As-doped In2O3 (Ia-3, 9.5×10²⁰ cm⁻³, 3.12% of In sites substituted), r2SCAN cell dimensions of the dopant-free crystal, periodic neutral dopants on 6-coordinate sites with O ligands, local point group 1, spin-orbit effects excluded by HSE06 on r2SCAN geometries (remark: not checked against measurements; another form is close in energy, and other methods may prefer it) → calculated mean energy of the second-lowest impurity band in the gap (above the valence band edge) 1.52 eV, calculated bottom of the second-lowest impurity band in the gap (above the valence band edge) 1.31 eV, calculated top of the second-lowest impurity band in the gap (above the valence band edge) 1.55 eV, filling of the second-lowest impurity band in the gap 100 %, share on As of the second-lowest impurity band in the gap 27 %, share on As's neighbors of the second-lowest impurity band in the gap 57 %
3C-SiC (F-43m) at a substitutional Pb doping level of 7.6×10²⁰/cm³ (1.56% of C sites), non-SOC calculation, ordered array of neutral impurities, host at its undoped r2SCAN lattice constants by HSE06 on r2SCAN geometries (remark: not checked against measurements) → calculated mean energy of the second-lowest impurity band in the gap (above the valence band edge) 1.27 eV, calculated bottom of the second-lowest impurity band in the gap (above the valence band edge) 1.18 eV, calculated top of the second-lowest impurity band in the gap (above the valence band edge) 1.42 eV, filling of the second-lowest impurity band in the gap 100 %, share on Pb of the second-lowest impurity band in the gap 31 %, share on Pb's neighbors of the second-lowest impurity band in the gap 21 %
4H-SiC (P63mc) with Cd on 2.78% of the C sites (1.3×10²¹ cm⁻³), periodic array of neutral dopants, site beside 4 Si (hexagonal), at the undoped r2SCAN lattice, site symmetry 3m, no spin-orbit coupling by TASK on r2SCAN geometries (remark: not checked against measurements; another form is close in energy, and other methods may prefer it) → calculated mean energy of the second-lowest impurity band in the gap (above the valence band edge) 2.15 eV, calculated bottom of the second-lowest impurity band in the gap (above the valence band edge) 1.80 eV, calculated top of the second-lowest impurity band in the gap (above the valence band edge) 2.86 eV, filling of the second-lowest impurity band in the gap 81 %, share on Cd of the second-lowest impurity band in the gap 31 %, share on Cd's neighbors of the second-lowest impurity band in the gap 29 %